Calculated properties

RuCu (space group R-3m, No. 166), (10-10) slab, slab thickness = 3.8 Å
functional: DFT-PBEsol
electron work function: 4.7 eV

MgZnO2 (space group P3m1, No. 156), neutral H at an interstitial site (H_i), periodic cell with 36 atoms
functional: DFT-PBE
greatest distance moved by any host atom: 0.767 angstrom

WGeSi (space group I4mm)
functional: DFT-PBE
lattice constant a: 3.287 angstrom
cell length c: 8.082 angstrom
theoretical density: 10.82 g/cm^3
average nearest-neighbour interatomic distance: 2.647 angstrom
minimum nearest-neighbour distance: 2.644 angstrom

TaTe4 (space group P4/mcc), (100) surface, 13.2 Å film
functional: DFT-PBEsol
remark: doubtful: it includes the strain energy of another functional's geometry
surface formation energy: 0.2 J m-2

LuBiV2O8 (space group I-4)
functional: rSCAN
remark: doubtful: it includes the strain energy of another functional's geometry
enthalpy of mixing ΔH_mix from the I41/a end members BiVO4 and LuVO4: 7.531 meV/atom

VCrP2Se8 (space group C2, No. 5)
functional: DFT (LDA)
net magnetization: 0.4 μB per atom

WMoS2Se2 (space group Pm, No. 6)
functional: PBE+D3(BJ)
lattice constant a: 5.576 angstrom
lattice constant b: 3.219 angstrom
cell length c: 6.455 angstrom
theoretical density: 7.510 g/cm^3
average nearest-neighbour interatomic distance: 2.445 angstrom
angle β between the conventional lattice vectors a and c: 106.7 degrees

CuAlTe2 (space group I-42d), (110) surface, 4.2 Å film
functional: DFT-PBEsol
surface formation energy: 0.4 J m-2

Ta2C, (10-10) film, about 8 Å thick, with V for the outermost Ta
functional: DFT-PBE
electron work function: 3.4 eV

rutile hafnia, substitutional N impurity at the O site (NO), 6.25% N substitution
functional: DFT-PBEsol
remark: doubtful
largest on-site spin moment: 0.583 μ_B

tetragonal BaO2 (space group I4/mmm), (110) surface, 16.0 Å film
functional: DFT (r2SCAN)
calculated Eg (direct): 2.721 eV

W2SSe3 (space group Pmc21, No. 26)
functional: optB88-vdW
hole effective mass mh* harmonically averaged over directions: 0.824 m0

RuNiSi4 (space group P4/mmm, No. 123)
functional: DFT-PBE
N(E) within ~0.2 eV of EF: 0.362 states/eV per atom
VRH shear modulus G: 43.14 GPa
Hill-averaged Young's modulus: 118.5 GPa
stiffness matrix element C11: 205.6 GPa
stiffness matrix element C12: 111.1 GPa
stiffness matrix element C13: 144.1 GPa

scandium niobate (ScNbO4) (space group Cmc21, No. 36)
functional: DFT-PBE
volume: 13 Å^3/atom

gallium telluride (GaTe) (space group R3m, No. 160), freestanding sheet, 2-layer-thick film
functional: rSCAN
EA: 3.9 eV

Ta6C5Si (space group C2/m, No. 12), (100) slab, slab thickness = 14.6 Å
functional: r²SCAN+D3(BJ)-ATM
electron work function: 3.9 eV

ScHO2 (space group Cmc21), sheet, 1 layer
functional: r²SCAN+D3(BJ)
E_vac − E_VBM: 5.4 eV

YAl4N5 (space group Immm, No. 71)
functional: DFT-PBEsol
volume: 10 Å^3/atom

InAl3N4 (space group P3m1), (11-20) surface, 4.8 Å film
functional: DFT-PBEsol
E_vac − E_VBM: 5.3 eV

W4S5Se3 (space group Cm, No. 8), neutral vacant W site (VW) (site 1 of 4), periodic cell with 24 atoms
functional: optB88-vdW
calculated highest occupied to lowest unoccupied eigenvalue gap: 0.063 eV

Mo2Re (space group Fmmm), (100) surface, 4.7 Å film
functional: DFT (LDA)
electron work function: 4.4 eV

WMoO4 (space group Cm, No. 8), freestanding sheet, 5-layer-thick film
functional: HSEsol
calculated Eg (direct): 2.200 eV

tetrataenite (NiFe), (110) slab, slab thickness = 8.7 Å
functional: DFT-PBEsol
remark: doubtful
spin polarization near EF: -53.21 %

BiSbSe3 (space group R3m, No. 160)
functional: PET-MAD-S 1.6+D3(BJ) (machine-learned potential)
remark: without LO-TO splitting
highest phonon wavenumber at q = 0 (without LO–TO splitting): 203 cm-1